Simulation summary

Crystal	Space group	System	Functional	Calculated smallest direct gap [eV]	observed
GaY2BN4	Cm	-	LDA	0.473	-
4H-SiC	P63mc	-	GFN1-xTB (tight binding)	3.118	SiC (3C, F-43m): smallest direct gap 6.0 eV (298 K)
SiGe3C4	P-43m	-	GW (G0W0@PBE)	2.415	-
Cd3HgS4	P3m1	+1% uniaxial strain along [11-20]	PBE0@PBE	2.152	-